Computed values

Crystal; Space group; Functional; VB1–VB2 splitting [eV]
Sr8As5H; I-4; r2SCAN+rVV10; 0.00